First-principles data

CaSbTe₂F (space group P4/nmm) | r²SCAN+rVV10 | luminous transmittance of a 10 nm thick film 41 %
Pd₄Sr₂LiAs₃ (space group P-4m2) | r2SCAN | luminous transmittance of a 10 nm thick film 42 %